zincblende GaAs, Cr_{Ga} defect by hybrid DFT (HSE06) => minimum Cr–As interatomic distance in charge state +1 2.45 Å, off-centre displacement of the Cr atom at charge +1 0.11 Å, minimum Cr–As interatomic distance in charge state 0 2.45 Å, off-centre displacement of the Cr atom at charge 0 0.05 Å, minimum Cr–As interatomic distance in charge state -1 2.46 Å, off-centre displacement of the Cr atom at charge -1 0.03 Å